Q: What does LAK give for LaIrIn2 (Cmcm) (r2SCAN structure, axes a < c < b)?
A: The Sharvin conductance per unit area through the (001) plane is 0.425 ×10¹⁵ S/m², the Sharvin conductance per unit area through the (100) plane is 0.386 ×10¹⁵ S/m², the Sharvin conductance per unit area through the (010) plane is 0.364 ×10¹⁵ S/m², the Sharvin conductance per unit area through the (110) plane is 0.392 ×10¹⁵ S/m², the Sharvin conductance per unit area through the (101) plane is 0.407 ×10¹⁵ S/m² and the Sharvin conductance per unit area through the (011) plane is 0.427 ×10¹⁵ S/m².